DFT results

According to r2SCAN meta-GGA, carbon-site indium (In_C) in V2AlC in P6_3/mmc, hexagonal has an atomic magnetic moment of indium of 0 μ_B, a relaxation volume of 26.0 Å3, a shortest In-V interatomic distance of 2.36 Å, a shortest In-Al interatomic distance of 3.00 Å and a shortest In-C interatomic distance of 3.05 Å.